Q: What does r²SCAN give for WTi<sub>2</sub> (space group #12)?
A: The net magnetic moment is 0.00 μB/atom.

Task: estimate the r2SCAN+rVV10 result for Cs2ZnSnTe4 (space group I-42m).
Answer: net magnetic moment 0.00 μB/atom

Task: estimate the r²SCAN result for InMg<sub>6</sub>LiO<sub>8</sub> (space group #225).
Answer: net magnetic moment 0.00 μB/atom

Q: What does r²SCAN give for V2Cr2C3 (space group C2/m)?
A: The net magnetic moment is 0.00 μB/atom.

Task: estimate the HSE result for InMgAgSe<sub>3</sub> (space group #8).
Answer: net magnetic moment 0.00 μB/atom

Task: estimate the r²SCAN result for ZrTaB4 (space group P6/mmm).
Answer: net magnetic moment 0.00 μB/atom

Task: estimate the r2SCAN+rVV10 result for Y<sub>2</sub>Si<sub>2</sub>O<sub>7</sub> (space group #11).
Answer: net magnetic moment 0.00 μB/atom

Q: What does r2SCANh give for Mo<sub>8</sub>Sc<sub>15</sub>PrO<sub>48</sub> (space group #42) (remark: 4f moments left out)?
A: The net magnetic moment is 0.00 μB/atom.

Task: estimate the r²SCAN result for InRh<sub>2</sub>La<sub>2</sub> (space group #15).
Answer: net magnetic moment 0.00 μB/atom

Q: What does r2SCAN+U+rVV10 give for CuGdKO<sub>3</sub> (space group #12)?
A: The net magnetic moment is 0.00 μB/atom.

Task: estimate the r²SCAN result for CdDy<sub>2</sub>Te<sub>4</sub> (space group #227) (remark: 4f moments left out).
Answer: net magnetic moment 0.00 μB/atom

Task: estimate the GGA-PBEsol result for Fe<sub>3</sub>MnSi<sub>4</sub> (space group #146) (remark: the magnetic order is undecided).
Answer: net magnetic moment 0.11 μB/atom

Task: estimate the r²SCAN result for Rh<sub>3</sub>Ca<sub>2</sub>Si (space group #166).
Answer: net magnetic moment 0.00 μB/atom

Task: estimate the r²SCAN result for ScLiO<sub>2</sub> (space group #141).
Answer: net magnetic moment 0.00 μB/atom

Task: estimate the r²SCAN result for Rh<sub>5</sub>GeSi<sub>2</sub> (space group #55).
Answer: net magnetic moment 0.00 μB/atom

Task: estimate the r²SCAN result for Zr<sub>2</sub>HfN<sub>2</sub> (space group #164).
Answer: net magnetic moment 0.00 μB/atom

Task: estimate the r2SCAN+rVV10 result for UGeTe4 (space group Cmc21).
Answer: net magnetic moment 0.00 μB/atom

Q: What does r²SCAN give for InSc<sub>3</sub>S (space group #62) (remark: the magnetic order is undecided)?
A: The net magnetic moment is 0.00 μB/atom.

Task: estimate the r2SCAN+rVV10 result for IrIn<sub>24</sub>As<sub>7</sub>Se<sub>24</sub> (space group #8).
Answer: net magnetic moment 0.00 μB/atom

Task: estimate the r²SCAN result for Mg4Au3Ge (space group P4/mmm).
Answer: net magnetic moment 0.00 μB/atom

Task: estimate the r²SCAN result for ThCr2Si2-type Rh<sub>2</sub>BaAs<sub>2</sub>.
Answer: net magnetic moment 0.00 μB/atom

Task: estimate the r2SCAN+rVV10 result for Ag2BeSnSe4 (space group I-4).
Answer: net magnetic moment 0.00 μB/atom

Q: What does r²SCAN give for CdAg<sub>2</sub>SiO<sub>4</sub> (space group #82)?
A: The net magnetic moment is 0.00 μB/atom.

Task: estimate the r²SCAN result for CuGa2AsS2 (space group I-4m2).
Answer: net magnetic moment 0.00 μB/atom

Task: estimate the r2SCAN+U result for MgFe2O(PO4)2 (space group Pnma).
Answer: net magnetic moment 0.00 μB/atom

Q: What does r2SCAN+U give for rhombohedral BiFeO3 (space group R3c)?
A: The net magnetic moment is 0.00 μB/atom.
Experimentally, BiFeO3 (perovskite) has a saturation moment per atom of 0.01 μB (in a saturating field, 5 K, weak ferromagnetism of canted antiferromagnet, epitaxial film, SQUID magnetometry).

Q: What does r2SCAN+U give for Li16Fe8CrB7O32 (space group P1)?
A: The net magnetic moment is 0.00 μB/atom.

Task: estimate the r2SCAN+rVV10 result for Cd<sub>2</sub>OS (space group #122).
Answer: net magnetic moment 0.00 μB/atom

Task: estimate the r2SCAN+rVV10 result for Cu3SbS3 (space group P212121).
Answer: net magnetic moment 0.00 μB/atom

Task: estimate the HSE result for AgTlS (space group #62).
Answer: net magnetic moment 0.00 μB/atom

Task: estimate the r²SCAN result for NaLa(CO3)2 (space group Pmc21).
Answer: net magnetic moment 0.00 μB/atom

Q: What does HSE give for Al<sub>2</sub>Zn<sub>3</sub>Te<sub>6</sub> (space group #5)?
A: The net magnetic moment is 0.00 μB/atom.